GGA-PBEsol run on GePb7Sn4 (Cm, monoclinic) finished: cell volume per atom = 37 Å^3/atom
GFN1-xTB (tight binding) run on TaW6 (Fmmm) finished: cell volume per atom = 17 Å^3/atom
GFN1-xTB (tight binding) run on AlB3N4 (Imm2, orthorhombic), at p = 3 GPa (remark: doubtful: it relaxed to a cell whose proportions differ from the given one's by over 8%) finished: cell volume per atom = 10 Å^3/atom
PET-OMat-S+D3(BJ) (machine-learned potential) run on ordered In0.5Ga0.5Se (P-6m2, hexagonal) finished: cell volume per atom = 27 Å^3/atom
GGA-PBEsol run on ordered Mg0.25Zn0.75S (P3m1, trigonal), ε_biax = +3% in the (0001) plane finished: cell volume per atom = 21 Å^3/atom
GGA-PBEsol run on NbMo (R-3m) finished: cell volume per atom = 17 Å^3/atom
DFT-LDA run on MnN3Th2 (C2/m, monoclinic) finished: cell volume per atom = 14 Å^3/atom
GGA-PBE run on Al5In (C2/m, monoclinic), uniaxial [001] strain of +3% finished: cell volume per atom = 18 Å^3/atom